| formula | system | functional | remark | result |
|---|---|---|---|---|
| Cr(110)–1L-PdS2 interface | - | r²SCAN+rVV10 with HSE06 band edges | the sheet didn't stay whole; this method failed a lab check: a barrier's change between two contacts, against spectra | electron barrier 1.46 eV; hole barrier 0.777 eV |
| hexagonal NdGa2(10-12) on top of rhombohedral AlF3(11-20) | - | r²SCAN+rVV10 | - | shortest distance across 2.18 Å; interface dipole -1.35 eV |
| substitutional Sb on the Si site at the Ti5Si3(0001)/Si(111) interface | 1.95·10¹⁴ at./cm² | DFT (r2SCAN) | the contact is strongly strained; a lone dopant may differ; an idealized interface; this method failed its lab check | energy relative to the main interface site (in place of Si, in the interior of Si) 1.08 eV; energy relative to the main interface site (in place of Si, in the sixth atomic layer of Si) 0.89 eV; energy relative to the main interface site (in place of Si, in the third atomic layer of Si) 0.38 eV; energy relative to the main interface site (in place of Si, in the second atomic layer of Si) 0.00 eV; energy relative to the main interface site (in place of Si, in the first atomic layer of Si) 0.20 eV; energy relative to the main interface site (as an interstitial, in the interior of Ti5Si3) 0.40 eV |
| Pm-3m RuAl(110) on Cmc21 BaZnF4(010) | - | r²SCAN+rVV10 | this method failed a lab check: work of separation | work of separation 0.55 J/m² |
| Zr3Si2 on a Si(100) substrate, with Er segregation | - | DFT (r2SCAN) | - | interface energy 0.46 J/m² |
| S substituting for Ge or Si at the Si0.75Ge0.25/Si(001) heterointerface | 1.69·10¹⁴ at./cm² | DFT (r2SCAN) | the alloy is an ordered stand-in | energy relative to the main interface site (in place of Ge, in the second atomic layer of Si0.75Ge0.25) 0.00 eV; energy relative to the main interface site (in place of Si, in the interior of Si0.75Ge0.25) 0.09 eV; energy relative to the main interface site (in place of Ge, in the interior of Si0.75Ge0.25) -0.01 eV |
| Ni(100)–1L-arsenene interface | - | r²SCAN+rVV10 | - | unrelaxed work of separation 2.106 J/m²; spacing 2.011 Å; work function of the contact 5.039 eV; change of vacuum level on adding the sheet -0.411 eV |
| Pm-3m RuAl(110) on Pca21 HfO2(110) | - | r²SCAN+rVV10 | - | shortest distance across 2.00 Å; interface dipole 1.19 eV |